First-principles data

| compound | space group | functional | E$_{form}$ [eV/atom] |
|---|---|---|---|
| CaYFe2O6 | Pmn21 | r²SCAN+U | -2.54 |